DFT results

When the point defect Al_Ge (site 1 of 2) in Ba₄Ge₂O (P2₁/m, #11) (1 out of 8) is calculated with WC (remark: doubtful: it includes the strain energy of another functional's geometry), the substitution energy E_sub is 1.18 eV.